{"formula": "Hf₂TiTe₆", "case": "neutral Hf vacancy (V_Hf) in a sheet, 27-atom supercell", "xc": "SOGGA", "electron work function [eV]": 5.18}
{"formula": "La₂Pd₂Sn", "case": "(100) surface slab, ca. 12 Å thick, in the ordered crystal's own setting, outermost La sites occupied by Y", "xc": "r²SCAN", "electron work function [eV]": 3.14}
{"formula": "ScV₂(101) surface", "sg": "I4/mmm", "case": "9.0 Å thin film", "xc": "HSE06", "near-Fermi-level density of states (DOS, window half-width ≈ 0.2 eV) [states/eV per atom]": 0.686}
{"formula": "β-HCoO₂(101̄0) surface", "case": "6.6 Å thin film", "xc": "r2SCAN+rVV10", "surface energy [J/m²]": 2.90}
{"formula": "Ni6Co8AlRu", "sg": "I4/mmm", "xc": "SOGGA", "near-Fermi-level density of states (DOS, window half-width ≈ 0.4 eV) [states/eV per atom]": 1.273, "spin polarisation near the Fermi level [%]": -48.15, "highest spin moment of any atom [Bohr magnetons]": 1.427}
{"formula": "Sn₃Si₃C₄Ge₂", "sg": "Cm", "xc": "PBEsol", "near-Fermi-level density of states (DOS, window half-width ≈ 0.4 eV) [states/eV per atom]": 0.185}
{"formula": "La8AsP3Se4", "sg": "C2", "xc": "PBEsol", "V/N [Å^3/atom]": 27.2}
{"formula": "6H-silicon carbide", "sg": "P6₃mc", "case": "F at the C position (F_C) (site 1 of 3), 1 of 24 replaced", "xc": "PBEsol", "remark": "doubtful", "net μ_spin per cell [Bohr magnetons]": 0.289, "highest spin moment of any atom [Bohr magnetons]": 0.008}